DFT results

Task: estimate the DFT-r2SCAN result for a chromium substitutional on indium in chalcopyrite AgInS2 (I-42d) (on 1 of 10 sublattice sites).
Answer: net spin moment of the cell 3 μB and largest spin moment on one atom 2.910 μB

Q: What does DFT-PBEsol give for a sulfur substitutional on oxygen (2-fold site) in Ba5Cr5O14 (P-3m1) (on 1 of 14 sublattice sites) (remark: not the ground state; doubtful: the cell isn't fully relaxed)?
A: The net spin moment of the cell is 11.1 μB and the largest spin moment on one atom is 2.240 μB.

Q: What does TASK give for a neutral H interstitial in ScPbIO6 (P312) (27-atom cell)?
A: The net spin moment of the cell is 1 μB and the largest spin moment on one atom is 0.185 μB.

Task: estimate the AM05 result for a nitrogen substitutional on oxygen in CrGaB2O6 (R-3) (on 1 of 24 sublattice sites).
Answer: net spin moment of the cell 11 μB and largest spin moment on one atom 2.808 μB

Q: What does HLE16 give for a phosphorus substitutional on selenium in Sn2PtSe6 (P-31m) (on 1 of 18 sublattice sites)?
A: The net spin moment of the cell is 0.999 μB and the largest spin moment on one atom is 0.395 μB.

Q: What does r²SCAN+rVV10 give for In substituting for Ru in RuIrCo (I4mm) (1 in 9) (remark: doubtful)?
A: The net spin moment of the cell is 18.91 μB.

Q: What does DFT (LDA) give for a neutral missing nitrogen atom in InGa4NAs4 (R3m) (40-site supercell) (remark: doubtful)?
A: The net spin moment of the cell is 0.000 μB and the largest spin moment on one atom is 0.000 μB.

Q: What does DFT-PBEsol give for a phosphorus substitutional on selenium in a sheet of Sn3S4Se2 (25% P-doped) (remark: doubtful)?
A: The net spin moment of the cell is 0.329 μB and the largest spin moment on one atom is 0.073 μB.